[r²SCAN ΔSCF on r²SCAN+rVV10 geometries] bare Ta(110), surface Ta atom (bonded to 10 Ta, and to Cl and Ta of the adsorbate; 0.1 Å above the adsorbate-free surface's top heavy atom; one of 2 alike) beside reacted TaCl5 (split into Cl3Ta (on Ta) and 2 × Cl (on Ta)), coverage 0.81 per nm² (remark: its lab check passed, but had no case like this; other products may be lower): binding energy of the Ta 4f7/2 photoemission line (zero at the Fermi level, calibrated using one measured line) = 22.07 eV, tantalum 4f7/2 core-electron binding energy shift (ΔCEBE) from the same level in the substrate = 0.50 eV, initial-state contribution to the Ta 4f7/2 core-level shift relative to the substrate peak = 0.58 eV, Ta 4f7/2 XPS shift due to final-state effects, measured from the substrate's own peak = -0.08 eV
[TASK on r²SCAN geometries] InSb (F-43m) with Si on 6.25% of the Sb sites (9.0×10²⁰ cm⁻³), periodic array of neutral dopants, at the undoped r2SCAN+rVV10 lattice, no spin-orbit coupling (remark: not checked against measurements): doping-induced valence band edge shift (aligned at the host cores) = 0.085 eV, retained spectral weight at the valence band maximum (VBM) = 99 %, fraction of the valence band edge state on silicon = 3.0 %, doping-induced conduction band edge shift (aligned at the host cores) = 0.105 eV, remaining spectral weight at the bottom of the conduction band = 99 %, Si-projected weight of the conduction-band edge = 2.8 %
[PBEsol on rescaled r²SCAN geometries] Au (space group Fm-3m), free-standing 1.19 nm thick (111) film, 5 atomic layers, with 6.8 H atoms/nm² adsorbed in an ordered layer on the top face: density of states at the Fermi energy per conductor atom = 0.300 states/(eV atom)
[binary-encounter-Bethe (BEB) theory on G0W0 levels//ωB97X-D3(BJ)] gaseous PF3, name: phosphorus trifluoride (remark: not checked against measurements): total electron-impact ionization cross section at 200 eV = 5.45 Å², total electron-impact ionization cross section at 500 eV = 3.57 Å², total electron-impact ionization cross section at 1000 eV = 2.27 Å²
[HSE06 hybrid DFT] wurtzite gallium nitride, In–Be complex (In_Ga–Be_i), lowest-energy configuration for each charge state (remark: not checked against measurements): trace of the relaxation volume tensor for q = +2, E_F at the VBM = 14.1 Å3, charge-state +2 relaxation volume, Fermi level pinned to the conduction band edge = 26.3 Å3, dE_f/dε_∥ ((001) biaxial strain, tension positive, charge state +2, E_F = E_VBM) = -266 meV/%, rate of change of the formation energy with uniaxial-stress tensile strain along [100], q = +2, Fermi energy at the valence band edge, lowest value over orientations = -95 meV/%, maximum strain derivative of the defect formation energy over orientations, uniaxial tension along [100], charge state +2, Fermi level at the VBM = -80 meV/%
[transition-state theory on r²SCAN+rVV10] amorphous Si40O70 (SiOₓ, x = 1.75), one N2 molecule, at one cell's bottleneck, in a ring of 7 Si and 7 O atoms, centred 1.9 Å from the nearest atom of the undisturbed glass, closest contact N to O 2.51 Å (remark: not checked against measurements; the glass is a bond-switching model; uncertain by an order of magnitude or more; a real film may be far more permeable): log₁₀[P/(mol m⁻¹ s⁻¹ Pa⁻¹)] (that cell, dilute gas, 25 °C) = -36.6, log₁₀[P/(mol m⁻¹ s⁻¹ Pa⁻¹)] (that cell, dilute gas, 200 °C) = -28.7, log₁₀[P/(mol m⁻¹ s⁻¹ Pa⁻¹)] (that cell, dilute gas, 400 °C) = -24.7, log₁₀[P/(mol m⁻¹ s⁻¹ Pa⁻¹)] (that cell, dilute gas, 900 °C) = -20.5
[PBEsol on HSE06 geometries] low quartz (silica), Hg incorporated on the Si sublattice (HgSi), charge +1, spin 3/2, about C1 symmetry, nucleus: O with 1 Si at 1.69 Å and 1 Hg at 1.98 Å, 2.99 Å from the atom with the most spin (remark: a lower, rearranged state exists; the ground state is unsure): ¹⁷O Fermi contact term = -3.79 MHz, ¹⁷O anisotropic HFCC A_aniso (A∥ = A_iso + 2A_aniso) = -19.6 MHz, e²qQ/h for ¹⁷O = -0.45 MHz, Voronoi spin population of the atom = 0.423 electrons
[r2SCAN meta-GGA] diamond cubic silicon (space group Fd-3m), Te–Te complex (TeSi–TeSi), μ_tot(q = +2) = 0 μB, μ_tot(q = +1) = 1 μB (remark: it has rearranged away from the named sites; depends on the cell's size; this method missed its lab check): (+1/+2) level relative to the valence band maximum = 0.48 eV, (+1/+2) level's depth below the conduction band minimum = 0.30 eV